{"compound": "SrCaGaTaO6", "space_group": "I-4", "system": "(001) in-plane biaxial strain of +3.6%, no out-of-plane cell relaxation", "method": "DFT-r2SCAN", "conduction-band effective mass [mₑ]": 0.71}
{"compound": "CoCu3", "space_group": "Pm-3m", "method": "DFT-PBE", "cell volume per atom [A^3/atom]": 11.8}
{"compound": "B6PSb5", "space_group": "P3m1", "method": "AM05", "remark": "doubtful: it includes the strain energy of another functional's geometry", "formation energy per atom [eV atom⁻¹]": 0.32}
{"compound": "cassiterite (SnO2)", "system": "applied [100]–[001] shear of +2.25%", "method": "MACE-MPA-0+D3(BJ) (machine-learned potential)", "lowest Γ-point phonon frequency excluding acoustic modes (imaginary reported as negative) [cm⁻¹]": 98.96}